DFT results

HISS predicts that a regular O atom (as a self-trapping site) near the interface of amorphous Al2O3 on amorphous InGa3Zn2O8 (d = 0.1 Å from interface 1 into a-InGa3Zn2O8, first shell 1 Al / 1 Ga) (remark: one site in one model; shallow levels aren't counted) has an equilibrium charge state over the entire bandgap of amorphous InGa3Zn2O8 of 0.00 e.